Calculated properties

Pd6Na2P (space group Fm-3m) by r²SCAN => calculated density 8.06 g/cm^3, E_hull (compound itself excluded from the hull) -33 meV atom⁻¹, E_coh 3.75 eV/atom, density of states at the Fermi level 0.25 per eV per atom
Nb2SiTe4 (space group P-1) by r2SCAN+rVV10 => calculated density 6.65 g/cm^3, E_hull (compound itself excluded from the hull) -29 meV atom⁻¹, E_coh 4.62 eV/atom
AuSrBaSi3 (space group Cmme) by r²SCAN => calculated density 5.63 g/cm^3, E_coh 4.22 eV/atom, density of states at the Fermi level 0.146 per eV per atom
AuPd2Te6 (space group P-31m) by rev-vdW-DF2 => calculated density 8.60 g/cm^3, E_hull (compound itself excluded from the hull) 1 meV atom⁻¹, density of states at the Fermi level 0.59 per eV per atom
hexagonal Laves phase Fe2Hf by r²SCAN => calculated density 11.12 g/cm^3, E_hull (compound itself excluded from the hull) 12 meV atom⁻¹, E_coh 5.50 eV/atom, density of states at the Fermi level 0.52 per eV per atom
Al5C3N (space group P63/mmc) by r²SCAN => calculated density 3.09 g/cm^3, E_hull (compound itself excluded from the hull) 46 meV atom⁻¹, E_coh 5.56 eV/atom [experiment: Al5C3N (P63mc): density = 3.039 g/cm³ (X-ray density, X-ray diffraction)]
K3FeO3 (space group C2/m) by r²SCAN => calculated density 2.96 g/cm^3, E_hull (compound itself excluded from the hull) 11 meV atom⁻¹, E_coh 3.87 eV/atom
CuZr4Ge (space group P4/mcc) by r²SCAN => calculated density 7.05 g/cm^3, E_hull (compound itself excluded from the hull) 42 meV atom⁻¹, E_coh 5.51 eV/atom, density of states at the Fermi level 1.09 per eV per atom
AlFe3Zr2 (space group P63/mmc) by r²SCAN => calculated density 6.83 g/cm^3, E_hull (compound itself excluded from the hull) -8 meV atom⁻¹, E_coh 5.14 eV/atom, density of states at the Fermi level 0.57 per eV per atom
fcc Pr by r2SCAN+rVV10 => calculated density 6.54 g/cm^3, E_hull (compound itself excluded from the hull) 11 meV atom⁻¹, density of states at the Fermi level 1.40 per eV per atom [experiment: density = 6.805 g/cm³ (β, fcc, calculated from cell dimensions)]
ordered MgTe0.75Se0.25 (space group P-4m2) by r2SCAN+rVV10 => calculated density 3.69 g/cm^3, E_hull (compound itself excluded from the hull) 18 meV atom⁻¹, E_coh 3.30 eV/atom
AlSiCN (space group P3m1) by r²SCAN => calculated density 3.24 g/cm^3, E_hull (compound itself excluded from the hull) 38 meV atom⁻¹, E_coh 6.09 eV/atom
WKSbO6 (space group Ima2) by r2SCAN+rVV10 => calculated density 5.40 g/cm^3, E_hull (compound itself excluded from the hull) -16 meV atom⁻¹, E_coh 5.35 eV/atom [experiment: WKSbO6 (pyrochlore-related, Fd-3m): density = 5.4886 g/cm³ (powder, calculated from X-ray cell)]
Ir8Fe (space group I4/mmm) by r²SCAN => calculated density 20.98 g/cm^3, E_hull (compound itself excluded from the hull) 38 meV atom⁻¹, E_coh 6.88 eV/atom, density of states at the Fermi level 0.87 per eV per atom
GaZn2LiS4 (space group I-42m) by r²SCAN => calculated density 3.55 g/cm^3, E_hull (compound itself excluded from the hull) 2 meV atom⁻¹, E_coh 3.47 eV/atom
TiHfN (space group Pmn21) by r²SCAN => calculated density 9.62 g/cm^3, E_hull (compound itself excluded from the hull) 50 meV atom⁻¹, E_coh 6.64 eV/atom, density of states at the Fermi level 0.44 per eV per atom
SrGdBi (space group P4/nmm) by r2SCAN+rVV10 => calculated density 7.29 g/cm^3, E_hull (compound itself excluded from the hull) 10 meV atom⁻¹, E_coh 3.82 eV/atom, density of states at the Fermi level 0.54 per eV per atom
rock-salt TaC (space group Fm-3m) by GGA-PBEsol => calculated density 14.65 g/cm^3, E_hull (compound itself excluded from the hull) -21 meV atom⁻¹, density of states at the Fermi level 0.31 per eV per atom [experiment: density = 14.65 g/cm³ (cubic, single crystal, 298 K)]
ordered Mg0.2Hg0.8S (space group I-4m2) by r2SCAN+rVV10 => calculated density 6.57 g/cm^3, E_hull (compound itself excluded from the hull) 50 meV atom⁻¹, E_coh 2.50 eV/atom
CuNbO3F (space group P-1) by r2SCAN+U+rVV10 => calculated density 5.05 g/cm^3, E_hull (compound itself excluded from the hull) 6 meV atom⁻¹
Ba3W2O9 (space group R-3c) by r²SCAN => calculated density 7.36 g/cm^3, E_hull (compound itself excluded from the hull) 0 meV atom⁻¹, E_coh 6.32 eV/atom
Ti3Mo13 (space group C2/m) by r2SCAN+rVV10 => calculated density 9.32 g/cm^3, E_hull (compound itself excluded from the hull) 0 meV atom⁻¹, E_coh 5.93 eV/atom, density of states at the Fermi level 0.49 per eV per atom
In3Te2Se2 (space group R-3m) by r2SCAN+rVV10 => calculated density 6.38 g/cm^3, E_hull (compound itself excluded from the hull) 47 meV atom⁻¹, E_coh 3.12 eV/atom, density of states at the Fermi level 0.16 per eV per atom
MnCu4Se4 (space group P-43m) by r²SCAN => calculated density 5.94 g/cm^3, E_hull (compound itself excluded from the hull) 23 meV atom⁻¹, E_coh 3.55 eV/atom, density of states at the Fermi level 0.38 per eV per atom
Sr3Al2O6 (space group I4/mmm) by r²SCAN => calculated density 4.84 g/cm^3, E_hull (compound itself excluded from the hull) 44 meV atom⁻¹, E_coh 5.86 eV/atom
ErSiO (space group P-3m1) by r2SCAN+rVV10 => calculated density 6.94 g/cm^3, E_hull (compound itself excluded from the hull) 272 meV atom⁻¹, density of states at the Fermi level 0.19 per eV per atom
Ta5N6 (space group P63/mcm) by r²SCAN => calculated density 13.53 g/cm^3, E_hull (compound itself excluded from the hull) 17 meV atom⁻¹, E_coh 7.50 eV/atom, density of states at the Fermi level 0.35 per eV per atom
Ga2CuAsTe2 (space group I-4m2) by r²SCAN => calculated density 5.73 g/cm^3, E_hull (compound itself excluded from the hull) 17 meV atom⁻¹, E_coh 3.19 eV/atom
cubic NiP2 (space group Pa-3) by r²SCAN => calculated density 4.98 g/cm^3, E_hull (compound itself excluded from the hull) 10 meV atom⁻¹, E_coh 4.23 eV/atom, density of states at the Fermi level 0.06 per eV per atom [experiment: density = 4.7 g/cm³ (pyrite)]
In3SbSe6 (space group P-1) by r2SCAN+rVV10 => calculated density 5.45 g/cm^3, E_hull (compound itself excluded from the hull) 31 meV atom⁻¹, E_coh 3.25 eV/atom
Cs2IrOCl5 (space group Cmcm) by r²SCAN => calculated density 4.17 g/cm^3, E_coh 3.40 eV/atom
ZrVO4 (space group C2/c) by r2SCAN+U => calculated density 5.46 g/cm^3